An In atom (with a share of the trapped electrons; neighbours O at 2.18, 2.19, 2.20 and 2.23 Å; nearest metal In at 2.86 Å; 1.82 Å from the defect) at an O vacancy (charge 0; the missing O was bonded to 3 In; nearest metals In at 1.8 Å, In at 1.8 Å, In at 2.5 Å, In at 3.4 Å and In at 3.7 Å) in amorphous In$_{2}$O$_{3}$ (a-In$_{2}$O$_{3}$) was studied in r2SCAN (remark: such values missed their lab check, which had only other elements; a learned potential made the glass), where its quadrupole coupling constant C_Q of ¹¹⁵In equals 140 MHz and its electric field gradient asymmetry parameter equals 0.71.